In4Al2PSb5 (space group P3m1), (0001) in-plane biaxial strain of +3% by r²SCAN → relative change in the (0001) interplanar spacing -1.366 %
Ba2GeAl (space group R3m) by HSE06 → frequency of the lowest Γ-point optical mode (negative values denote imaginary frequencies) 62.02 cm⁻¹